| Compound | Space group | System | Theory | Remark | Result |
|---|---|---|---|---|---|
| AgLaNaY | P4mm | - | optPBE-vdW | doubtful | mean Fermi speed 2.402 10⁵ m/s |
| L12-ordered Au3Cu | - | - | r2SCAN meta-GGA | - | mean Fermi speed 8.980 10⁵ m/s; unscreened plasma energy averaged over polarisation directions 7.473 eV; ⟨ρλ⟩ (orientational average) 10.22 10⁻¹⁶ Ω m² |
| NiAs-type scandium monotelluride | - | uniaxial ε_[1-100] = +2%, ε⊥ = 0 | HISS | doubtful | mean Fermi speed 4.989 10⁵ m/s |
| AgCaLaY | P4mm | - | r2SCAN meta-GGA | doubtful | mean Fermi speed 2.445 10⁵ m/s |
| IrNbTaV | F-43m | using the TiTaNbIr cell parameters | mBEEF | doubtful | mean Fermi speed 2.563 10⁵ m/s |
| molybdenum disilicide | P4/mmm | - | HISS | doubtful | mean Fermi speed 7.556 10⁵ m/s |
| Zr2C | P-3m1 | - | HSEsol | doubtful | mean Fermi speed 4.403 10⁵ m/s |
| C2RhY | Amm2 | uniaxial strain ε = -2% along [010] | GGA-PBEsol | doubtful | mean Fermi speed 3.494 10⁵ m/s |